Crystal	Symmetry	Case	Functional	Result	lab value
rhombohedral V₃Mo₃Ge₂	R32	-	DFT-r2SCAN	volume 14 Å³/atom	-
ferroelectric LiNbO₃	R3c	biaxial ε_∥ = +0.5%, (0001) plane	DFT-r2SCAN	lattice constant a 5.163 Å; lattice constant c 13.85 Å; density 4.608 g/cm³; mean distance to the nearest neighbour 1.917 Å; shortest distance from O to its first shell of neighbours 1.880 Å; longest distance from O to its first shell of neighbours 2.245 Å	unstrained LiNbO3 (trigonal 3m, R3c): density 4.64 g/cm³ (single crystal); unstrained LiNbO3 (trigonal, R3c): a = 5.15 Å (298 K)